PW91 predicts that trigonal Co2 Ni9 Pt1 (space group P-3m1) has a net magnetic moment μ of 0.80 μB/atom.